Calculated properties

r2SCAN+rVV10 gives indium-germanium-antimony-tellurium glass (7 at.% In, 27 at.% Ge, 36 at.% Sb and 30 at.% Te) (remark: a learned potential made the glass) a density of 5.890 g/cm³, a Young's modulus of 34.3 GPa, a mean coordination of 3.23, a mean bond length of 2.786 Å and a formation energy of 0.0522 eV/atom.

r2SCAN+rVV10 gives La18.2Hf12.4Zr5.8O63.6 glass (remark: a learned potential made the glass) a density of 7.103 g/cm³, a Young's modulus of 100 GPa, a mean coordination of the cations of 6.57, a mean bond length of 2.308 Å and a formation energy of -3.74 eV/atom.

r2SCAN with HSE06's shift predicts that Hf13La11.2Ti6.1Al5.8O63.8 glass (remark: a learned potential made the glass) has a calculated Tauc gap of 4.44 eV and a refractive index at 633 nm of 2.055.

r2SCAN meta-GGA gives Si26.9Al9B4.9O28.4N30.8 glass (remark: a learned potential made the glass) a static dielectric constant of 7.05.

r2SCAN+rVV10 gives Si0.75Ba0.25O0.949N0.534 glass (remark: a learned potential made the glass) a density of 3.569 g/cm³, a Young's modulus of 88.7 GPa, a mean coordination of the cations of 4.93, a mean bond length of 2.153 Å and a formation energy of -2.35 eV/atom.

r2SCAN meta-GGA gives gallium-germanium-selenium glass (22 at.% Ga, 15 at.% Ge and 63 at.% Se) (remark: a learned potential made the glass) a static dielectric constant of 10.3.

r2SCAN meta-GGA gives gallium-germanium-tellurium glass (8 at.% Ga, 14 at.% Ge and 78 at.% Te) (remark: a learned potential made the glass) a static dielectric constant of 32.1.

r2SCAN meta-GGA predicts that Ga27.2Zn16O56.8 glass (remark: a learned potential made the glass) has a static dielectric constant of 11.4.

r2SCAN meta-GGA predicts that amorphous Ta81Sr12Mg7 oxide (remark: a learned potential made the glass) has a static dielectric constant of 18.5.

r2SCAN meta-GGA predicts that Hf25.5Al15O31.5N28 glass (remark: a learned potential made the glass) has a static dielectric constant of 18.7.

r2SCAN with HSE06's shift gives germanium-antimony-tellurium-sulfur glass (8 at.% Ge, 25 at.% Sb, 40 at.% Te and 27 at.% S) (remark: a learned potential made the glass; this method failed a lab check: Tauc gap, between like materials) a calculated Tauc gap of 0.939 eV.

r2SCAN meta-GGA gives germanium-tellurium-sulfur glass (39 at.% Ge, 39 at.% Te and 22 at.% S) (remark: a learned potential made the glass) a static dielectric constant of 20.3.

r2SCAN+D3 gives amorphous As33Ge27Se40 (remark: a learned potential made the glass) a formation energy of -0.0557 eV/atom.

r2SCAN with HSE06's shift predicts that Hf12.1Ti10Al6.9Si5.5O65.5 glass (remark: a learned potential made the glass) has a calculated Tauc gap of 4.35 eV and a refractive index at 633 nm of 1.997.

r2SCAN with HSE06's shift gives Zn14.5Ga12.9Sn10.1Ge2.8O59.7 glass (remark: a learned potential made the glass) a refractive index at 633 nm of 1.985.

r2SCAN with HSE06's shift predicts that amorphous As15Ge7Se78 (remark: a learned potential made the glass) has a refractive index at 1550 nm of 2.660.

r2SCAN meta-GGA gives Si23.9B5.7Mg4.3Ge1.8O64.3 glass (remark: a learned potential made the glass) a static dielectric constant of 4.62.

r2SCAN with HSE06's shift predicts that germanium-antimony-tellurium glass (7 at.% Ge, 21 at.% Sb and 72 at.% Te) (remark: a learned potential made the glass) has a refractive index at 1550 nm of 5.051.

r2SCAN meta-GGA predicts that non-crystalline cobalt-iron-boron (82 at.% Co, 5 at.% Fe and 13 at.% B) (remark: a learned potential made the glass) has a density of 8.511 g/cm³, a mean coordination of 12.4, a mean bond length of 2.443 Å and a formation energy of 0.0633 eV/atom.

r2SCAN meta-GGA predicts that Hf13Zr13Ti7.3O66.7 glass (remark: a learned potential made the glass) has a static dielectric constant of 22.8.

r2SCAN with HSE06's shift gives Hf23.3Al8.5Sc3.5O64.7 glass (remark: a learned potential made the glass) a calculated Tauc gap of 5.61 eV and a refractive index at 633 nm of 2.012.

r2SCAN with HSE06's shift predicts that Si0.46C0.28N0.26:H glass (50 at.% H, mass density 1.844 g cm⁻³) (remark: a learned potential made the glass; this method failed a lab check: refractive index) has a refractive index at 633 nm of 1.886.

r2SCAN with HSE06's shift gives La0.73Hf0.27O1.492N0.095 glass (remark: a learned potential made the glass) a calculated Tauc gap of 4.00 eV and a refractive index at 633 nm of 2.125.

r2SCAN meta-GGA predicts that amorphous Nb71Ba29 oxide (remark: a learned potential made the glass) has a static dielectric constant of 19.0.

r2SCAN+rVV10 gives La18.6Ti9.8Zr8O63.6 glass (remark: a learned potential made the glass) a density of 5.502 g/cm³, a Young's modulus of 92.0 GPa, a mean coordination of the cations of 6.45, a mean bond length of 2.294 Å and a formation energy of -3.64 eV/atom.

r2SCAN meta-GGA predicts that Hf21.6Zr8.7Si4.5O56N9.1 glass (remark: a learned potential made the glass) has a static dielectric constant of 18.7.

r2SCAN with HSE06's shift predicts that (SiO2)0.765(Al2O3)0.235 glass (remark: a learned potential made the glass) has a calculated Tauc gap of 6.59 eV and a refractive index at 633 nm of 1.504.

r2SCAN with HSE06's shift predicts that Si23.3Ca10.9B3.4O62.5 glass (remark: a learned potential made the glass) has a calculated Tauc gap of 6.66 eV and a refractive index at 633 nm of 1.562.

r2SCAN with HSE06's shift gives amorphous Hf55La36Ta9 oxide (remark: a learned potential made the glass) a calculated Tauc gap of 5.19 eV and a refractive index at 633 nm of 2.085.

r2SCAN meta-GGA gives Si0.227B0.697N0.076:H glass (34 at.% H, mass density 1.673 g cm⁻³) (remark: a learned potential made the glass) a static dielectric constant of 7.56.

r2SCAN with HSE06's shift predicts that amorphous Ge70Zn30 oxide (remark: a learned potential made the glass) has a calculated Tauc gap of 3.75 eV and a refractive index at 633 nm of 1.783.

r2SCAN+rVV10 predicts that Ta17.4Al10.6Hf4.2O67.8 glass (remark: a learned potential made the glass) has a density of 6.848 g/cm³, a Young's modulus of 119 GPa, a mean coordination of the cations of 5.49, a mean bond length of 1.942 Å and a formation energy of -3.16 eV/atom.